DFT results

| crystal | space group | theory | G_VRH [GPa] | VRH-averaged elastic modulus E [GPa] | elastic modulus C11 [GPa] | elastic modulus C12 [GPa] | elastic modulus C13 [GPa] | elastic modulus C33 [GPa] |
|---|---|---|---|---|---|---|---|---|
| ZrTaCSi | R3m | SevenNet-0 (machine-learned potential) | 67.17 | 177.7 | 248.7 | 109.5 | 135.6 | 249.2 |